Simulation summary

r²SCAN+rVV10 gives Ag$_{3}$Cl$_{8}$ in #12 a minimum Cl–Cl interatomic distance of 2.00 Å and a minimum Ag–Cl interatomic distance of 2.42 Å.
r²SCAN predicts that Sr$_{2}$PtZn$_{2}$ in #12 has a minimum Pt–Zn interatomic distance of 2.55 Å and a minimum Sr–Pt interatomic distance of 3.15 Å.
r²SCAN+U predicts that CrZrTaO$_{6}$ in #102 has a minimum Ta–O interatomic distance of 1.97 Å, a minimum Cr–O interatomic distance of 2.00 Å and a minimum Zr–O interatomic distance of 2.07 Å.
r²SCAN predicts that RbRa$_{2}$IrO$_{6}$ in #14 has a minimum Ir–O interatomic distance of 1.90 Å, a minimum Rb–O interatomic distance of 2.67 Å and a minimum Ra–O interatomic distance of 2.72 Å.
r²SCAN+rVV10 gives Th$_{2}$H$_{2}$TeS$_{2}$ in #166 a minimum Th–H interatomic distance of 2.37 Å, a minimum Th–S interatomic distance of 2.77 Å and a minimum H–Te interatomic distance of 3.15 Å.
r²SCAN+rVV10 predicts that GdI2 in R3m has a minimum Gd–I interatomic distance of 3.12 Å.
r²SCAN predicts that BaCa2Au6 in Immm has a minimum Au–Au interatomic distance of 2.75 Å, a minimum Ca–Au interatomic distance of 3.00 Å and a minimum Ba–Au interatomic distance of 3.25 Å.
r²SCAN gives Ca2PdGe3 in Fmmm a minimum Pd–Ge interatomic distance of 2.43 Å, a minimum Ca–Ge interatomic distance of 3.21 Å and a minimum Ca–Pd interatomic distance of 3.22 Å.